harmonic transition-state theory on rev-vdW-DF2 run on the reaction BO* → B* + O* on Ir(111) (remark: this method missed its lab check on barriers) finished: log10 of the forward rate constant in s⁻¹ (200 °C) = -11.8, log10 of the forward rate constant in s⁻¹ (300 °C) = -7.7, log10 of the forward rate constant in s⁻¹ (400 °C) = -4.9, log10 of the backward rate constant in s⁻¹ (300 °C, per site at unit coverages) = 3.1
r2SCAN ΔSCF on r2SCAN+rVV10 geometries run on amorphous Al₂O₃ with a surface OH density of 7.2 nm⁻², Hf atom (bonded to 4 I, and to 3 O of the surface) of intact adsorbed HfI4, surface coverage 0.90 nm⁻² (remark: not checked against measurements; one small patch, and a learned potential made the glass; the surface is metastable, as it has a lower form; a bond of the surface opens; less sure for a transition metal in a compound) finished: core-level Hf 4f7/2 binding-energy shift (relative to Hf bonded to 4 I in gaseous HfI4) = -1.49 eV, initial-state part of the Hf 4f7/2 shift (relative to Hf bonded to 4 I in gaseous HfI4) = -0.81 eV, final-state (screening) part of the Hf 4f7/2 shift (relative to Hf bonded to 4 I in gaseous HfI4) = -0.68 eV
PBE0-D3(BJ)//ωB97X-D3(BJ) run on e + CH₂F₂ → F + CH₂F+ + 2e (dissociative ionization, gas phase) finished: thermochemical threshold energy at 0 K = 14.13 eV
DFT-PBEsol run on Pd3Te2 [Cmcm], r2SCAN structure, axes a < c < b finished: ballistic conductance per area (across the (111) plane) = 0.624 ×10¹⁵ S/m²
CCSD(T)//ωB97X-D3(BJ) run on gas-phase dissociation BMe2(NH3) → BMe(NH3) + CH3 (remark: not checked against measurements) finished: bond dissociation energy at 0 K = 3.59 eV
PW6B95-D3(BJ)//ωB97X-D3(BJ) run on gas-phase oxidative addition Ru(chd)(CO)2 + Si2H6 → Ru(SiH3)2(chd)(CO)2, chd: 1,3-cyclohexadiene (remark: the same calculation in ωB97M-V missed its lab check on transition metals' reaction enthalpies; the path may end in a higher isomer of the product) finished: reaction enthalpy at 298 K = -142.8 kJ/mol
r2SCAN + Boltzmann transport with a constant relaxation time run on α-La, r2SCAN lattice parameters and atomic positions (remark: this method missed its lab check on Hall coefficients for a constant mean free path; the structure isn't fully relaxed; the lattice has imaginary phonons at 295 K in one or more functionals) finished: ordinary weak-field Hall coefficient at 295 K (negative if electron-like) (field along a) = -0.618 ×10⁻¹⁰ m³/C, ordinary weak-field Hall coefficient at 295 K (negative if electron-like) (field along c) = -2.84 ×10⁻¹⁰ m³/C, ordinary weak-field Hall coefficient at 295 K (negative if electron-like) (averaged over directions) = -1.36 ×10⁻¹⁰ m³/C
r2SCAN on HSE06 geometries run on alpha-quartz SiO2 [P3221], N on O's site, charge +1, spin 1, about C1 symmetry, nucleus: O with 2 Si at 1.59 to 1.63 Å, 2.57 Å from the atom with the most spin (remark: HSE06, which gave the structure, may spread the hole too far) finished: quadrupole coupling eQVzz/h of ¹⁷O = -4.60 MHz, net spin on the atom (in its Voronoi cell) = 0.060 electrons